DFT results

aqueous cleavage of the Si-O bond of Si(CH3)3-OSi(OH)3 (a cluster model of a silylated oxide or low-k film) by water (helped by H2SO4), 3 further explicit waters, etchant at 1 mol/L, its parts already together, direct path with no adduct by ωB97M-V/SMD//B3LYP-D4 (remark: this method missed its lab check) => Gibbs free energy of the reactant complex relative to the separated reactants at 25 °C 14.8 kJ mol⁻¹, Gibbs energy of the transition state relative to the separated reactants (Si-O forms, Si-O breaks and H transfer, 25 °C) 82.8 kJ/mol, Gibbs free energy change from the separated reactants to the product complex at 25 °C 34.9 kJ mol⁻¹
Si–O scission (cluster: Si(CH3)3-OSiH3, model for: low-k OSG, etchant: aq. H2PO4⁻), 3 further explicit waters, etchant at 1 mol/L, direct path with no adduct by LC-ωPBE-D3(BJ)/SMD//B3LYP-D4 (remark: this method missed its lab check) => Gibbs free energy of the reactant complex relative to the separated reactants at 25 °C 17.4 kJ mol⁻¹, Gibbs energy of the transition state relative to the separated reactants (Si-O forms and Si-O breaks, 25 °C) 119.5 kJ/mol, Gibbs free energy change from the separated reactants to the product complex at 25 °C 10.1 kJ mol⁻¹
the aqueous cleavage of the Si-H bond of Si(OSiH3)3-H (a cluster model of silicon's native oxide) by two HF, 3 further explicit waters, etchant at 1 mol/L, its parts already together, associative path by ωB97M-V/C-PCM//B3LYP-D4 (remark: this method missed its lab check) => Gibbs free energy of the reactant complex relative to the separated reactants at 25 °C 47.4 kJ mol⁻¹, free energy of TS1 with respect to the isolated reactants at 25 °C (Si–F formation with 2 H transfers) 81.7 kJ mol⁻¹, free energy ΔG of the reaction intermediate referenced to infinitely separated reactants (adduct, 25 °C) 69.9 kJ mol⁻¹, relative Gibbs free energy of transition state 2 at 25 °C (Si–H bond cleavage plus 2 H transfers, separated reactants = 0) 105.8 kJ mol⁻¹, Gibbs free energy change from the separated reactants to the product complex at 25 °C -57.8 kJ mol⁻¹
water attack on SiH3-H with Si–H bond rupture in aqueous media, 3 further explicit waters, in pure water, direct path with no adduct by DLPNO-CCSD(T)/CBS//B3LYP-D4 plus ωB97M-V/SMD solvation (remark: this method missed its lab check) => Gibbs free energy of the reactant complex relative to the separated reactants at 25 °C 18.1 kJ mol⁻¹, Gibbs energy of activation Δ‡G from separated reactants (silicon–oxygen bond formation, silicon–hydrogen bond cleavage and 4 hydrogen transfers, T = 25 °C) 144.6 kJ mol⁻¹, Gibbs free energy change from the separated reactants to the product complex at 25 °C -41.3 kJ mol⁻¹
the aqueous cleavage of the Si-O bond of SiF2-O in the ring SiF2O(SiH2O)3 (a cluster model of SiO2) by water, 3 further explicit waters, in pure water, associative path by ωB97M-V/C-PCM//B3LYP-D4 (remark: this method missed its lab check) => Gibbs free energy of the reactant complex relative to the separated reactants at 25 °C 21.8 kJ mol⁻¹, Gibbs free energy change at 25 °C from the separated reactants to transition state 1 (Si-O bond-forming step) 32.8 kJ mol⁻¹, relative free energy ΔG of the adduct IM1 at 25 °C (separated reactants taken as zero) 22.4 kJ mol⁻¹, ΔG‡(TS2, H transfer) measured from the separated reactants at 25 °C 31.8 kJ mol⁻¹, ΔG of the second intermediate vs. separated reactants (adduct, 25 °C) 32.1 kJ mol⁻¹, ΔG(TS3, Si–O cleavage + H transfer) vs. separated reactants at 25 °C 55.7 kJ mol⁻¹
HF2⁻-induced rupture of the Si–C bond of Si(OH)3-CH2SiH3 (a molecular model of SiC or SiCO) in aqueous media, 3 further explicit waters, etchant at 1 mol/L, associative path by ωB97M-V/SMD//B3LYP-D4 (remark: this method missed its lab check) => Gibbs free energy of the reactant complex relative to the separated reactants at 25 °C 19.7 kJ mol⁻¹, Gibbs free energy change at 25 °C from the separated reactants to transition state 1 (Si-F bond-forming step) 58.5 kJ mol⁻¹, free energy ΔG of the reaction intermediate referenced to infinitely separated reactants (adduct, 25 °C) 35.4 kJ mol⁻¹, second transition-state free energy at 25 °C for silicon–carbon bond cleavage with 3 hydrogen transfers, referenced to infinitely separated reactants 142.9 kJ mol⁻¹, Gibbs free energy change from the separated reactants to the product complex at 25 °C -84.4 kJ mol⁻¹
the aqueous oxidation of the Si-H bond of Si(GeH3)(SiH3)(OH)-H (a cluster model of SiGe) by peracetic acid, 3 further explicit waters, etchant at 1 mol/L, multistep oxidation by ωB97M-V/SMD//B3LYP-D4 (remark: this method missed its lab check) => Gibbs free energy of the reactant complex relative to the separated reactants at 25 °C 17.4 kJ mol⁻¹, relative free energy ΔG of the adduct IM1 at 25 °C (separated reactants taken as zero) 71.0 kJ mol⁻¹, ΔG of the second intermediate vs. separated reactants (adduct, 25 °C) 31.9 kJ mol⁻¹, Gibbs energy of the third transition state relative to the separated reactants (H-O forms, Si-H breaks, O-O breaks and 3 H transfers, 25 °C) 101.9 kJ/mol, Gibbs free energy change from the separated reactants to the product complex at 25 °C -427.8 kJ mol⁻¹
aqueous-phase Si–N bond breaking by HF in silicon nitride modeled by the Si(NH2)(OH)2-NH2 cluster, 3 further explicit waters, etchant at 1 mol/L, associative path by ωB97M-V/SMD//B3LYP-D4 (remark: this method missed its lab check) => Gibbs free energy of the reactant complex relative to the separated reactants at 25 °C -13.1 kJ mol⁻¹, Gibbs free energy change at 25 °C from the separated reactants to transition state 1 (Si-F bond-forming step) 10.9 kJ mol⁻¹, free energy ΔG of the reaction intermediate referenced to infinitely separated reactants (adduct, 25 °C) -46.7 kJ mol⁻¹, ΔG(isolated reactants → transition state 2) for cleavage of the Si–N bond at 25 °C -31.1 kJ mol⁻¹, Gibbs free energy change from the separated reactants to the product complex at 25 °C -90.3 kJ mol⁻¹
aqueous cleavage of the Si-Si bond of Si(SiH3)(PH2)(OH)-SiH3 (a cluster model of silicon with phosphorus) by F⁻, 3 further explicit waters, etchant at 1 mol/L, associative path by DLPNO-CCSD(T)/CBS//B3LYP-D4 plus ωB97M-V/SMD solvation (remark: this method missed its lab check) => Gibbs free energy of the reactant complex relative to the separated reactants at 25 °C 25.1 kJ mol⁻¹, Gibbs free energy change at 25 °C from the separated reactants to transition state 1 (Si-F bond-forming step) 47.6 kJ mol⁻¹, relative free energy ΔG of the adduct IM1 at 25 °C (separated reactants taken as zero) 32.4 kJ mol⁻¹, ΔG(TS2, Si–Si cleavage) vs. separated reactants at 25 °C 71.8 kJ mol⁻¹, Gibbs free energy of the second intermediate (bond cleaved, new group on the central atom) relative to the separated reactants at 25 °C 54.6 kJ mol⁻¹, ΔG(separated reactants → H-transfer TS3) at 25 °C 57.7 kJ mol⁻¹
Si-O bond-breaking step in wet etching of SiO2 (modeled by the Si(OH)3-OSi(OH)F2 cluster) by liquid water, 3 further explicit waters, in pure water, associative path by LC-ωPBE-D3(BJ)/SMD//B3LYP-D4 (remark: this method missed its lab check) => Gibbs free energy of the reactant complex relative to the separated reactants at 25 °C -0.1 kJ mol⁻¹, free energy ΔG of the reaction intermediate referenced to infinitely separated reactants (adduct, 25 °C) 67.7 kJ mol⁻¹, Gibbs free energy change from the separated reactants to the product complex at 25 °C 12.5 kJ mol⁻¹
the aqueous cleavage of the Si-Si bond of Si(OH)2F-SiH3 (a cluster model of silicon) by OH⁻, 3 further explicit waters, etchant at 1 mol/L, associative path by PBE0-D3(BJ)/SMD//B3LYP-D4 (remark: this method missed its lab check) => Gibbs free energy of the reactant complex relative to the separated reactants at 25 °C -25.7 kJ mol⁻¹, Gibbs free energy change at 25 °C from the separated reactants to transition state 1 (Si-O bond-forming step) 25.7 kJ mol⁻¹, relative free energy ΔG of the adduct IM1 at 25 °C (separated reactants taken as zero) -18.8 kJ mol⁻¹, ΔG(TS2, Si–Si cleavage) vs. separated reactants at 25 °C 4.6 kJ mol⁻¹, Gibbs free energy of the second intermediate (bond cleaved, new group on the central atom) relative to the separated reactants at 25 °C -24.0 kJ mol⁻¹, ΔG(separated reactants → H-transfer TS3) at 25 °C -25.0 kJ mol⁻¹
attack by H2O2, with retention of its O–O bond, that ruptures the Ga–O bond of a GaF2(H2O)-OGa(OH)2(H2O) cluster representing Ga2O3 in aqueous medium, 3 further explicit waters, etchant at 1 mol/L, a path on which the metal first binds the new group by PBE0-D3(BJ)/SMD//B3LYP-D4 (remark: this method missed its lab check; includes the metal's uptake of water; the metal may hold too few waters; forms with a further bridge, which can be much lower, were left out) => Gibbs free energy of the reactant complex relative to the separated reactants at 25 °C -15.6 kJ mol⁻¹, Gibbs free energy change at 25 °C from the separated reactants to transition state 1 (Ga-O bond-forming step) 5.1 kJ mol⁻¹, Gibbs free energy change from the separated reactants to the bond-intact intermediate bearing a new non-water ligand on the metal center at 25 °C -2.9 kJ mol⁻¹, ΔG(isolated reactants → transition state 2) for cleavage of the Ga–O bond at 25 °C 34.4 kJ mol⁻¹, Gibbs free energy change from the separated reactants to the product complex at 25 °C 11.8 kJ mol⁻¹
H3O⁺-assisted hydrolysis of Si(OSiH3)3–CH3 (a cluster mimicking low-k organosilica) at the Si–C bond in water, 3 further explicit waters, etchant at 1 mol/L, direct path with no adduct by ωB97M-V/C-PCM//B3LYP-D4 (remark: this method missed its lab check; probably too high, as the hydronium must stay beside the bond) => Gibbs free energy of the reactant complex relative to the separated reactants at 25 °C 46.4 kJ mol⁻¹, Gibbs energy of the transition state relative to the separated reactants (Si-O forms, Si-C breaks and 3 H transfers, 25 °C) 197.9 kJ/mol, Gibbs free energy change from the separated reactants to the product complex at 25 °C -35.3 kJ mol⁻¹
aqueous-phase Si–N bond breaking by HCl in silicon nitride modeled by the Si(NHSiH3)3-NH2 cluster, 3 further explicit waters, etchant at 1 mol/L, its parts already together, associative path by PBE0-D3(BJ)/SMD//B3LYP-D4 (remark: this method missed its lab check) => Gibbs free energy of the reactant complex relative to the separated reactants at 25 °C -37.2 kJ mol⁻¹, Gibbs free energy change at 25 °C from the separated reactants to transition state 1 (Si-Cl bond-forming step) 16.7 kJ mol⁻¹, free energy ΔG of the reaction intermediate referenced to infinitely separated reactants (adduct, 25 °C) 1.5 kJ mol⁻¹, ΔG(isolated reactants → transition state 2) for cleavage of the Si–N bond at 25 °C 27.6 kJ mol⁻¹, Gibbs free energy change from the separated reactants to the product complex at 25 °C -1.0 kJ mol⁻¹
the aqueous cleavage of the Ge-Si bond of Ge(OSiH3)(SiH3)2-SiH3 (a cluster model of SiGe under its native oxide) by OH⁻, 3 further explicit waters, etchant at 1 mol/L, associative path by ωB97M-V/C-PCM//B3LYP-D4 (remark: this method missed its lab check) => Gibbs free energy of the reactant complex relative to the separated reactants at 25 °C 39.2 kJ mol⁻¹, relative free energy ΔG of the adduct IM1 at 25 °C (separated reactants taken as zero) 10.2 kJ mol⁻¹, Gibbs free energy of the second intermediate (bond cleaved, new group on the central atom) relative to the separated reactants at 25 °C 80.8 kJ mol⁻¹, ΔG(separated reactants → H-transfer TS3) at 25 °C 86.5 kJ mol⁻¹, Gibbs free energy change from the separated reactants to the product complex at 25 °C -4.8 kJ mol⁻¹
aqueous reaction Si(NH2)2F-NHSiH3 + F⁻ (Si–N cleavage, SiN_x cluster model), 6 further explicit waters, etchant at 1 mol/L, associative path by PBE0-D3(BJ)/SMD//B3LYP-D4 (remark: this method missed its lab check) => Gibbs free energy of the reactant complex relative to the separated reactants at 25 °C 6.9 kJ mol⁻¹, Gibbs free energy change at 25 °C from the separated reactants to transition state 1 (Si-O bond-forming step) 42.1 kJ mol⁻¹, relative free energy ΔG of the adduct IM1 at 25 °C (separated reactants taken as zero) 32.1 kJ mol⁻¹, Gibbs energy ΔG at 25 °C of transition state 2 (2 hydrogen transfers) referenced to infinitely separated reactants 45.0 kJ mol⁻¹, ΔG of the second intermediate vs. separated reactants (adduct, 25 °C) 36.8 kJ mol⁻¹, ΔG(separated reactants → H-transfer TS3) at 25 °C 39.7 kJ mol⁻¹
the aqueous cleavage of the Si-O bond of Si(OCH3)2(CH2CH2CH3)-OCH3 by OH⁻, 3 further explicit waters, etchant at 1 mol/L, associative path by ωB97M-V/C-PCM//B3LYP-D4 (remark: this method missed its lab check) => Gibbs free energy of the reactant complex relative to the separated reactants at 25 °C 40.5 kJ mol⁻¹, Gibbs free energy change at 25 °C from the separated reactants to transition state 1 (Si-O bond-forming step) 82.1 kJ mol⁻¹, free energy ΔG of the reaction intermediate referenced to infinitely separated reactants (adduct, 25 °C) 36.0 kJ mol⁻¹, free-energy change from the separated reactants to the second transition state (Si–O bond scission accompanied by hydrogen transfer) at 25 °C 60.3 kJ mol⁻¹, Gibbs free energy change from the separated reactants to the product complex at 25 °C -3.3 kJ mol⁻¹
rupture of the Si–N linkage of Si(NHSiH3)2(OH)-NHSiH3, a molecular model of silicon nitride, by HF together with acetic acid in aqueous medium, 3 further explicit waters, etchant at 1 mol/L, its parts already together, associative path by ωB97M-V/C-PCM//B3LYP-D4 (remark: this method missed its lab check) => Gibbs free energy of the reactant complex relative to the separated reactants at 25 °C 28.7 kJ mol⁻¹, Gibbs free energy change at 25 °C from the separated reactants to transition state 1 (Si-F bond-forming step) 43.1 kJ mol⁻¹, free energy ΔG of the reaction intermediate referenced to infinitely separated reactants (adduct, 25 °C) -3.0 kJ mol⁻¹, ΔG(isolated reactants → transition state 2) for cleavage of the Si–N bond at 25 °C -3.0 kJ mol⁻¹, Gibbs free energy change from the separated reactants to the product complex at 25 °C -18.3 kJ mol⁻¹
the aqueous cleavage of the Si-Si bond of SiH2F-SiH3 (a cluster model of silicon) by HF, 3 further explicit waters, etchant at 1 mol/L, associative path by PBE0-D3(BJ)/SMD//B3LYP-D4 (remark: this method missed its lab check) => Gibbs free energy of the reactant complex relative to the separated reactants at 25 °C 26.1 kJ mol⁻¹, Gibbs free energy change at 25 °C from the separated reactants to transition state 1 (Si-F bond-forming step) 30.0 kJ mol⁻¹, free energy ΔG of the reaction intermediate referenced to infinitely separated reactants (adduct, 25 °C) 29.4 kJ mol⁻¹, free-energy change at 25 °C on going from the separated reactants to the second transition state (in which Si–Si breaks and H is transferred) 84.3 kJ mol⁻¹, Gibbs free energy change from the separated reactants to the product complex at 25 °C -76.7 kJ mol⁻¹
aqueous cleavage of the Si-O bond of Si(OH)-O at a corner of the cube Si8O12, whose other corners bear H (a cluster model of SiO2) by HF, 3 further explicit waters, etchant at 1 mol/L, associative path by r2SCAN-D4/SMD//B3LYP-D4 (remark: this method missed its lab check) => Gibbs free energy of the reactant complex relative to the separated reactants at 25 °C 15.9 kJ mol⁻¹, free energy ΔG of the reaction intermediate referenced to infinitely separated reactants (adduct, 25 °C) 19.1 kJ mol⁻¹, free-energy change from the separated reactants to the second transition state (Si–O bond scission accompanied by hydrogen transfer) at 25 °C 54.0 kJ mol⁻¹, Gibbs free energy change from the separated reactants to the product complex at 25 °C 5.5 kJ mol⁻¹
aqueous cleavage of the In-O bond of In(OH)2(H2O)-OGa(OH)2(H2O) (a cluster model of an oxide of In, Ga, Zn or Sn, such as IGZO or ITO) by F⁻, 3 further explicit waters, etchant at 1 mol/L, a path on which the metal first binds the new group by LC-ωPBE-D3(BJ)/SMD//B3LYP-D4 (remark: this method missed its lab check; includes the metal's uptake of water; the metal may hold too few waters; forms with a further bridge, which can be much lower, were left out) => Gibbs free energy of the reactant complex relative to the separated reactants at 25 °C -18.7 kJ mol⁻¹, Gibbs free energy change at 25 °C from the separated reactants to transition state 1 (In-F bond-forming step) 8.6 kJ mol⁻¹, Gibbs free energy change from the separated reactants to the bond-intact intermediate bearing a new non-water ligand on the metal center at 25 °C -28.0 kJ mol⁻¹, ΔG(isolated reactants → transition state 2) for cleavage of the In–O bond at 25 °C 2.3 kJ mol⁻¹, Gibbs free energy change from the separated reactants to the product complex at 25 °C -6.6 kJ mol⁻¹
aqueous cleavage of the Si-N bond of SiH2(NH2)-NHSiH3 (a cluster model of hydrogen-rich nitride or polysilazane) by F⁻, 3 further explicit waters, etchant at 1 mol/L, associative path by ωB97M-V/SMD//B3LYP-D4 (remark: this method missed its lab check) => Gibbs free energy of the reactant complex relative to the separated reactants at 25 °C 23.8 kJ mol⁻¹, Gibbs free energy change at 25 °C from the separated reactants to transition state 1 (Si-F bond-forming step) 46.3 kJ mol⁻¹, relative free energy ΔG of the adduct IM1 at 25 °C (separated reactants taken as zero) 33.5 kJ mol⁻¹, ΔG‡(TS2, H transfer) measured from the separated reactants at 25 °C 47.2 kJ mol⁻¹, ΔG of the second intermediate vs. separated reactants (adduct, 25 °C) 29.6 kJ mol⁻¹, free energy of the Si–O bond-forming transition state TS3 relative to the isolated reactants at 25 °C 68.7 kJ mol⁻¹
the aqueous cleavage of the Si-H bond of Si(SiH3)2(OH)-H (a cluster model of silicon) by OH⁻, 3 further explicit waters, etchant at 1 mol/L, associative path by DLPNO-CCSD(T)/CBS//B3LYP-D4 plus ωB97M-V/SMD solvation (remark: this method missed its lab check) => Gibbs free energy of the reactant complex relative to the separated reactants at 25 °C -16.2 kJ mol⁻¹, Gibbs free energy change at 25 °C from the separated reactants to transition state 1 (Si-O bond-forming step) 45.2 kJ mol⁻¹, free energy ΔG of the reaction intermediate referenced to infinitely separated reactants (adduct, 25 °C) 18.5 kJ mol⁻¹, relative Gibbs free energy of transition state 2 at 25 °C (Si–H bond cleavage plus 2 H transfers, separated reactants = 0) 51.1 kJ mol⁻¹, Gibbs free energy change from the separated reactants to the product complex at 25 °C -85.0 kJ mol⁻¹
cleavage of the Si–O bond in the Zr silicate model cluster Si(OH)3-OZr(OH)3 by aqueous HF, 3 further explicit waters, etchant at 1 mol/L, associative path by PBE0-D3(BJ)/SMD//B3LYP-D4 (remark: this method missed its lab check; includes the metal's uptake of water; the metal may hold too few waters; forms with a further bridge, which can be much lower, were left out) => Gibbs free energy of the reactant complex relative to the separated reactants at 25 °C -41.9 kJ mol⁻¹, G_rel of the Si–F bond-forming, H-transfer transition state TS1 (25 °C, zero at separated reactants) 27.9 kJ mol⁻¹, free energy ΔG of the reaction intermediate referenced to infinitely separated reactants (adduct, 25 °C) -13.4 kJ mol⁻¹, ΔG(isolated reactants → transition state 2) for cleavage of the Si–O bond at 25 °C 8.3 kJ mol⁻¹, Gibbs free energy change from the separated reactants to the product complex at 25 °C -18.3 kJ mol⁻¹